gaseous AsBr3 (name: arsenic tribromide) was studied in r2SCAN-D4//ωB97X-D3(BJ) (remark: this method's mean absolute error is over its lab check's limit), where its ionization energy without geometry relaxation equals 9.83 eV.
Within r²SCAN, the Σ31 (7-32)[11-2] symmetric tilt grain boundary in fcc Al is found to have a shortest aluminum-aluminum distance of 2.54 angstrom.
Within r2SCAN-D4/SMD//B3LYP-D4, the aqueous cleavage of the Si-Si bond of SiH2(OH)-Si(SiH3)3 (a cluster model of silicon) by HF2⁻ (3 further explicit waters, etchant at 1 mol/L, associative path) (remark: this method missed its lab check) is found to have a Gibbs energy of activation at 25 °C taken as the largest increase from the reactants or any preceding minimum of 42.8 kJ/mol and a common logarithm of the transition-state theory (TST) rate per bond per second in 1 molar etchant at 25 °C of 5.3.
Within LAK on r2SCAN geometries, an O atom (bonded to 3 In and 1 Zn at 2.02 to 2.16 Å) in low-density a-InGaZnO₄ (ρ = 4.75 g/cm³) (defect-free, melt-quenched sample 6) (remark: such values missed their lab check; a learned potential made the glass; the sign means little, as η is near 1) is found to have a ¹⁷O quadrupolar coupling constant C_Q of 1.63 MHz.